Formula & Space group & Theory & Result \\
\hline
Y6Ga2O & P21/c, monoclinic & DFT (r2SCAN) & shear modulus 36 GPa; Young's modulus 91 GPa \\
CdGaSbS & R3m & G₀W₀@r2SCAN & calculated band gap by G0W0 1.02 eV \\